According to PBEsol ΔSCF on r2SCAN+rVV10 geometries, a surface Hf atom (bonded to 3 O and 3 F, and to O of the adsorbate; 2.7 Å below the adsorbate-free surface's top heavy atom) beside intact adsorbed MeOH on amorphous HfO2 with 6.7 F per nm² (coverage 0.84 per nm²) (remark: its lab check passed, but had no case like this; one small patch, and a learned potential made the glass; the surface is metastable, as it has a lower form; a bond of the surface opens; less sure for a transition metal in a compound) has a core-level Hf 4f7/2 binding-energy shift (relative to the substrate's own line) of 0.63 eV.
According to r2SCAN ΔSCF on r2SCAN+rVV10 geometries, a C atom (in C13H17O4Zr; bonded to H, 2 C and Zr; C-C 1.49 to 1.53 Å, C-Zr 2.30 Å) of the adsorbed product of the step O-Zr(MeCp)2(OMe)* + O3 → O-Zr(MeCp)(OMe)(MeCpO3)* (earlier: Zr(MeCp)2Me(OMe) binds at O-H and loses Me as CH4) on hydroxylated α-cristobalite SiO$_2$(101) (single silanols, 4.9 OH/nm²) (coverage 0.61 per nm²) (remark: not checked against measurements; the product may have lower forms) has a core-level C 1s binding-energy shift (relative to C bonded to H, 2 C and Zr in gaseous Zr(MeCp)2Me(OMe), a mean over 4 such atoms) of -0.08 eV, an initial-state part of the C 1s shift (relative to C bonded to H, 2 C and Zr in gaseous Zr(MeCp)2Me(OMe), a mean over 4 such atoms) of 0.54 eV and a final-state (screening) part of the C 1s shift (relative to C bonded to H, 2 C and Zr in gaseous Zr(MeCp)2Me(OMe), a mean over 4 such atoms) of -0.62 eV.